Computed values

compound  theory  remark  n(1550 nm)
amorphous Si15Ge5Te45Se35  r2SCAN with HSE06's shift  a learned potential made the glass  3.109